crystal  space group  case  functional  remark  result
Cd5MgTe7Zn  R3m, No. 160  -  DFT (r2SCAN)  -  lattice constant a 4.581 Å; c-axis lattice parameter 78.72 Å; ρ 5.380 g/cc; mean NN distance 2.788 Å; minimum first-shell distance around Te 2.653 Å; maximum first-shell Te–neighbour separation r_max 2.839 Å
NiCu3  Pmm2  -  DFT (r2SCAN)  -  density of states within about 0.2 eV of the Fermi energy 0.538 states/eV per atom; average Fermi velocity 4.718 10⁵ m/s
Cu2Mg4Pd  R-3m, No. 166  -  DFT (PBEsol)  -  density of states within about 0.2 eV of the Fermi energy 0.366 states/eV per atom
HfN5Nb4  C2/m, No. 12  -  DFT (r2SCAN)  -  ΔH_f -1.4 eV per atom
PdSi2  Pnnm  -  PET-MAD-S 1.6 (machine-learned potential)  -  volume per atom 16 Å^3/atom
FeLaO3  Imma, No. 74  -  hybrid DFT (HSE06)  doubtful: it includes the strain energy of another functional's geometry  relative total energy (P4/mbm phase taken as zero) -34.41 meV/atom
C3H12AlN  R3m  +2.4% biaxial strain in the (11-20) plane  DFT (LDA)  -  strain energy per atom 0.027 meV/atom; direction-averaged in-plane stress σ_ip (positive for tension) 0.042 GPa
Ir7Zr  Fm-3m, No. 225  -1% [110] uniaxial strain  DFT (PBEsol)  -  theoretical band gap 0.0 eV